crystal; functional; remark; Allen–Feldman (AF) thermal conductivity at T = 300 K [W/m-K]; thermal diffusivity a (T = 300 K) [mm²/s]
Hf-Ba-O glass (cation ratio Hf:Ba = 81:19); r²SCAN+rVV10; "a learned potential made the glass; this method failed its lab check; its conductivities tend to be low"; 0.680; 0.297